Mn4Sb3As [P-6m2] by PBE => lattice parameter along the a axis 3.983 Å, c 11.18 Å, ρ 7.134 g/cm³, mean nearest-neighbour distance 2.671 Å
CrMnSe2 [#164], at a pressure of 5 GPa by PBE (remark: not the ground state) => lattice parameter along the a axis 3.715 Å, c 5.771 Å, ρ 6.375 g/cm³, mean nearest-neighbour distance 2.571 Å, minimum first-shell distance around Cr 2.557 Å, maximum first-shell bond length around chromium 2.886 Å
C2MoV [#51], biaxially strained by +0.5% in the (010) plane by PBE => lattice parameter along the a axis 5.551 Å, b-axis lattice constant 2.877 Å, c 5.027 Å, ρ 7.072 g/cm³, mean nearest-neighbour distance 2.154 Å, minimum first-shell distance around V 2.136 Å
Co7Mo3Nb3 [#160], [0001] axis strained uniaxially by -2% by LDA => lattice parameter along the a axis 4.736 Å, c 24.71 Å, ρ 10.16 g/cm³, mean nearest-neighbour distance 2.422 Å, minimum first-shell distance around Mo 2.378 Å, maximum first-shell bond length around molybdenum 2.989 Å
PbS2Zn [#8], biaxially strained by +1.5% in the (010) plane by PBEsol => lattice parameter along the a axis 13.06 Å, b-axis lattice constant 3.724 Å, c 4.063 Å, ρ 5.670 g/cm³, mean nearest-neighbour distance 2.407 Å, minimum first-shell distance around Zn 2.241 Å
ordered HgSe0.8Te0.2 [#119], [001] axis strained uniaxially by +1% by PBEsol => lattice parameter along the a axis 4.395 Å, c 31.05 Å, ρ 8.009 g/cm³, mean nearest-neighbour distance 2.679 Å, minimum first-shell distance around Te 2.791 Å, maximum first-shell bond length around tellurium 2.791 Å
D022 titanium trialuminide, at a pressure of 1.5 GPa by PBEsol => lattice parameter along the a axis 3.799 Å, c 8.517 Å, ρ 3.479 g/cm³, mean nearest-neighbour distance 2.687 Å, minimum first-shell distance around Ti 2.687 Å, maximum first-shell bond length around titanium 2.854 Å; vs experiment: TiAl3 (I4/mmm) at ambient pressure: density = 3.36 g/cm³; TiAl3 (tetragonal, I4/mmm) at ambient pressure: a = 3.848 Å
Ge [Ia-3] by r2SCAN => lattice parameter along the a axis 6.965 Å, ρ 5.712 g/cm³, mean nearest-neighbour distance 2.430 Å, minimum first-shell distance around Ge 2.430 Å, maximum first-shell bond length around germanium 2.508 Å; vs experiment: a = 6.932 Å (BC8, 298 K, metastable, recovered from high pressure, powder X-ray diffraction), density = 5846 kg/m³ (δ, cubic, metastable, decompressed from high pressure)